Simulation summary

formula	space group	method	largest spin moment on one atom [μB]
tetragonal Rb2KMn2F7	No. 139	r²SCAN	4.590